| compound | symmetry | functional | remark | magnetic moment per atom [Bohr magnetons per atom] |
|---|---|---|---|---|
| trigonal Nd₂O₂Te | P3̄m1 | PBE | 4f moments left out | 0.0 |
| tetragonal Tl₂MnSe₄ | I4̄c2 | r2SCAN | - | 0.0 |
| DyIr2B | P6222 | PBE | 4f moments left out | 0.0 |
| cubic ReMn | Pm3̄m | r2SCAN | - | 1.1 |
| L21 TiMnCo₂ | - | r2SCAN | - | 1.3 |
| tetragonal InGaTe₅ | I4̄ | r2SCAN | - | 0.0 |
| tetragonal LaTaO₄ | I4₁/a | r2SCAN | - | 0.0 |
| rhombohedral Al(OH)₃ | R3c | r2SCAN+U+rVV10 | - | 0.0 |
| orthorhombic Ta₃NbWB₅ | Amm2 | PBE | - | 0.0 |
| rhombohedral GdTa₂V₂C₅ | R3̄m | r2SCAN | - | 0.0 |
| Th2RhBi2 | Pn-3m | r2SCAN+D4 | - | 0.0 |
| cotunnite-type ZrO2 | Pnma | HSE06 | - | 0.0 |
| hexagonal CsC₂N₃ | P6̄2m | r2SCAN+rVV10 | - | 0.0 |
| rhombohedral Ge₂TeI₂ | R3̄m | r2SCAN+rVV10 | - | 0.0 |
| NaLaGe | Pnma | r2SCAN | - | 0.0 |
| trigonal MnPd₂F₆ | P3̄1m | r2SCAN+U | - | 0.1 |